GaIn<sub>6</sub>Sb<sub>7</sub> (space group P1), neutral interstitial O atom (O<sub>i</sub>), 28-atom host supercell, chemical potentials taken from the elemental phases by r2SCAN => energy of formation -1.54 eV
NiS<sub>6</sub>Ta<sub>3</sub> (space group P6<sub>3</sub>22), neutral missing Ta atom (v<sub>Ta</sub>) (site 1 of 2), 40-atom host supercell, chemical potentials taken from the elemental phases by LDA (remark: doubtful: it includes the strain energy of another functional's geometry) => energy of formation 4.60 eV